{"compound": "amorphous phase of In-Ga-Zn-O with 4:1:1 cation stoichiometry", "system": "O atom (bonded to 1 In and 2 Zn; to 2 In and 1 Zn without the defect; 2.90 Å from the defect) at an O vacancy holding two H (charge 0; as two H on metals; the missing O was bonded to 3 In and 1 Zn; nearest metals In at 2.1 Å, In at 2.1 Å, In at 2.1 Å, In at 3.3 Å and In at 3.8 Å)", "method": "r²SCAN", "remark": "not checked against measurements; a learned potential made the glass; includes a lasting rearrangement of the glass; with the core hole its sign may differ", "initial-state contribution to the O 1s binding energy shift from the average over O atoms in the defect-free film [eV]": -0.41, "O 1s BE shift (initial state only, same atom, defective minus pristine) [eV]": 0.04}
{"compound": "SiO2 layer on Si0.75Ge0.25(001) strained to match silicon in-plane", "system": "Si dangling bond (backed by two Si and one Ge, a model of the Pb1 centre) near the interface, 1.0 Å into the Si0.75Ge0.25 from interface 1, total charge +1, reaction: Si-H + H on an anion → bare Si + H2", "method": "HSE", "remark": "one path at one site in one model; the H2 is bound to the site; this method missed its lab check", "activated-complex energy relative to an isolated uncharged dangling bond, H2 in vacuum and a hole at the Si0.75Ge0.25 valence-band top [eV]": 0.42, "final-state energy E_FS measured from the separated neutral dangling bond, gas-phase H2 and hole at the top of the Si0.75Ge0.25 valence band [eV]": 0.30}
{"compound": "gaseous IrF3Cl", "system": "name: chlorotrifluoroiridium", "method": "binary-encounter-Bethe (BEB) theory on Hartree-Fock orbitals with an ωB97M-V threshold", "remark": "not checked against measurements; Hartree-Fock's electronic state may differ from DFT's", "Maxwellian electron-impact ionization rate coefficient at T_e = 2 eV [m³/s]": 5.1e-17, "Maxwellian electron-impact ionization rate coefficient at T_e = 3 eV [m³/s]": 6.4e-16, "Maxwellian electron-impact ionization rate coefficient at T_e = 5 eV [m³/s]": 6.1e-15, "Maxwellian electron-impact ionization rate coefficient at T_e = 10 eV [m³/s]": 4.4e-14}
{"compound": "polar orthorhombic (Pca21) HfO2 with Ba on 3.12% of the cation sites and compensating vacancies on 1.56% of the O sites", "system": "(111)-oriented film at 0% epitaxial strain, biaxial, one Hf31BaO63 special quasirandom structure, uniform switching through the Pbcm phase, oxygen ions passing through the cation planes", "method": "r²SCAN+rVV10", "cell volume per cation at the saddle point [Å3]": 32.87, "calculated band gap (at the transition state) [eV]": 4.12}
{"compound": "TiN", "space_group": "Fm-3m, #225", "system": "brittle cleavage parallel to the (111) crystallographic plane, split across an interplanar gap of 1.22 Å, exposing nitrogen on one face and titanium on the opposite face", "method": "r²SCAN", "remark": "r2SCAN probably overstates the clean faces' magnetism", "cohesive stress at a rigid separation of 0.15 Å [GPa]": 30.6, "cohesive stress at a rigid separation of 0.3 Å [GPa]": 51.0, "cohesive stress at a rigid separation of 0.45 Å [GPa]": 62.4, "cohesive stress at a rigid separation of 0.6 Å [GPa]": 67.2, "cohesive stress at a rigid separation of 0.67 Å [GPa]": 67.7, "cohesive stress at a rigid separation of 0.8 Å [GPa]": 66.4}
{"compound": "amorphous SiO2 with 4.1 OH per nm²", "system": "tetrakis(dimethylamido)zirconium adsorbed on a full inhibitor layer of bis(dimethylamino)dimethylsilane (bound by SiMe2(NMe2)2 + H* → SiC4H12N* + C2H7N; 2.1 per nm²), 1.45 nm² cell", "method": "optB88-vdW//r²SCAN+rVV10", "remark": "not checked against measurements; one patch of a glass that a learned potential made; the slab has a lower form", "E_ads of the molecule (negative = bound) [eV]": -1.00}
{"compound": "reduced-density amorphous InGaZnO4 (ρ = 4.75 g cm⁻³)", "system": "O atom (bonded to 1 In, 1 Ga and 1 Zn; 2.82 Å from the defect) at an O vacancy (charge 0; the missing O was bonded to 2 In and 1 Ga; nearest metals In at 1.7 Å, Ga at 1.7 Å, In at 1.8 Å, Zn at 3.4 Å and In at 3.8 Å)", "method": "r²SCAN", "remark": "not checked against measurements; a learned potential made the glass; with the core hole its sign may differ", "initial-state contribution to the O 1s binding energy shift from the average over O atoms in the defect-free film [eV]": 0.26, "O 1s BE shift (initial state only, same atom, defective minus pristine) [eV]": 0.19}
{"compound": "isolated neutral Na–Ru diatomic system", "system": "energy: CM frame, scattering: classical, potential: repulsive part, state: lowest found", "method": "scalar-relativistic r²SCAN", "remark": "not checked against measurements", "transport cross-section σ_tr at E = 100 eV [Å²]": 3.39, "transport cross-section σ_tr at E = 300 eV [Å²]": 1.96, "transport cross-section σ_tr at E = 1000 eV [Å²]": 0.970, "transport cross-section σ_tr at E = 3000 eV [Å²]": 0.459}
{"compound": "interstitial Cu atom in organosilicate glass (SiCOH) with a single methyl group per Si", "system": "q = +1, mean over supercells", "method": "HSE06 on r²SCAN geometries", "remark": "not checked against measurements; the glass is a bond-switching model; a saddle is unconfirmed", "ΔE‡ for 10 Å migration from the lowest-energy site [eV]": 0.84}
{"compound": "the reaction Ir(C2H4)(Cp)* → Ir(Cp)* + C2H4* on Al/Ir-terminated IrAl(110)", "method": "harmonic transition-state theory on optB88-vdW//rev-vdW-DF2", "remark": "the same calculation in rev-vdW-DF2 missed its lab check on barriers", "log10(k_f/s⁻¹) at 200 °C": 2.1, "log10(k_f/s⁻¹) at 300 °C": 4.3, "log10(k_f/s⁻¹) at 400 °C": 5.8, "300 °C reverse rate constant per site at unit coverages, log10(k/s⁻¹)": -1.3}
{"compound": "free-standing 2H-MoSe2 monolayer with Cu at the Se site", "method": "rev-vdW-DF2", "remark": "a lower bound, as the guest's own compounds aren't counted; not checked against measurements", "E_f (q = 0, Mo-rich, μ_Cu = μ(fcc Cu)) [eV]": 2.34, "E_f (q = 0, Se-rich, μ_Cu = μ(fcc Cu)) [eV]": 3.26}
{"compound": "hydroxylated (0001) surface of α-Al2O3 at a bridging OH coverage of 15.3 nm⁻²", "system": "band of the skeletal bend at Al bonded to six O (mixed with the Hf-O stretch of O bonded to two Al and Hf; Al-O stretch of O bonded to two Al and Hf; one mode per cell) at the reacting site before the step O-H* + O-HfCl3* → (O)2HfCl2* + HCl (earlier: HfCl4 binds at O-H and loses Cl as HCl), supercell cross-section 1.4 nm²", "method": "rev-vdW-DF2", "remark": "not checked against measurements", "IR intensity per cell from the dynamic dipole normal to the surface [km/mol]": 95}
{"compound": "magnesium-substituted zincblende Al0.75Sc0.25N with a cation-site dopant fraction of 12.5% balanced by vacancies at 4.17% of the nitrogen positions", "system": "stress-free, Al30Sc12Mg6N46 SQS supercell, one configuration", "method": "r²SCAN+rVV10", "effective number of nearest neighbors of N": 3.8, "mean N bond length [Å]": 1.942}
{"compound": "wurtzite AlN alloyed with La at 33.3% of the cation sites", "system": "(0001) film, +1% epitaxial strain, one Al32La16N48 SQS supercell, single-domain state", "method": "DFT-LDA", "remark": "the same calculation in r2SCAN+rVV10 missed its lab check", "effective piezoelectric coefficient d33,f of a clamped film along the film normal [pm/V]": 6.47}
{"compound": "antipolar orthorhombic (Pbca) Hf0.5Zr0.5O2 doped with 6.25 cat.% La, charge-compensated by oxygen vacancies on 1.56% of the O sites", "system": "Hf15Zr15La2O63 SQS supercell, one configuration, matched to the polar phase's (111) plane at +3% biaxial strain, own lowest-energy orientation", "method": "r²SCAN+rVV10", "mean Bader charge on La atoms [e]": 2.16, "mean Bader charge on Hf atoms [e]": 2.73, "mean Bader charge on Zr atoms [e]": 2.68, "mean Bader charge on O atoms [e]": -1.36}
{"compound": "CoSi2", "system": "B step (close-packed, with a triangular microfacet) on the (111) surface, fluorite structure, unreconstructed, terrace ending in a whole Si-Co-Si layer, one layer high, from the vicinal (221) surface with terraces 10.8 Å wide, third lowest-energy edge termination in PBEsol at midway chemical potentials, whose least coordinated atom is Co with 4 neighbours, with 1 fewer Si atom per period than the crystal and its terraces would have, for the Co atom with 7 neighbours within 2.76 Å", "method": "GGA-PBEsol", "displacement Δz from the ideal bulk site along the outward normal of the vicinal surface [Å]": 0.04, "average bond length change relative to bulk [%]": -0.5, "mean energy of the filled d states (E_F set to zero) [eV]": -2.23}